Within ωB97X-D3(BJ), the gas-phase oxidative-addition pathway from RhCl(PF₃)₂ + SiH₄ to RhH(SiH₃)Cl(PF₃)₂ is found to have a charge on the rhodium centre in the product by Hirshfeld partitioning of 0.08 e.